We ran GGA-PBEsol on orthorhombic InNbO4 (indium niobium oxide) [Cmmm, no. 65] and found that its orientationally averaged effective hole mass (harmonic average) is 1.919 m₀.
When monoclinic MgGeO3 [Cm, no. 8] (uniaxial [100] strain of +0.5%) is calculated with r2SCAN meta-GGA (remark: doubtful: the result may have an error that comes from the set-up or the analysis), the maximum first-shell bond length around oxygen is 2.158 Å.
We ran r2SCAN meta-GGA on Mn6GaSn [P-6m2] (remark: doubtful: it includes the strain energy of another functional's geometry) and found that its formation energy is 0.20 eV per atom.
We ran GGA-PBE on tetragonal Sr2AsH [P4/mmm, no. 123] ((001) biaxial strain, ε = -3%) (remark: doubtful) and found that its DOS within ~0.2 eV of EF is 0.030 states/eV per atom.